{"compound": "Co₂NiSi₆(100) slab", "space_group": "#139", "system": "5.6 Å thick", "method": "r2SCAN+rVV10", "remark": "doubtful: it includes the strain energy of another functional's geometry", "E_surf [J/m^2]": 2.05}
{"compound": "Li₈Ag₄BiSb₃", "space_group": "#215", "method": "r²SCAN", "density [g/cm3]": 5.969, "⟨d_NN⟩ [angstrom]": 2.856, "unit-cell edge length a [angstrom]": 6.659, "mean interatomic distance between bismuth and its 8 nearest neighbouring atoms [angstrom]": 2.929, "mean interatomic distance between antimony and its 8 nearest neighbouring atoms [angstrom]": 2.868}
{"compound": "CdZn₂SSe₂(010) slab", "space_group": "#8", "system": "4.1 Å thick", "method": "GGA-PBE", "ionisation energy [eV]": 5.89}
{"compound": "InGaS₃(010) slab", "space_group": "#9", "system": "6.7 Å thick", "method": "PET-OMAD-S (machine-learned potential)", "E_surf [J/m^2]": 0.40}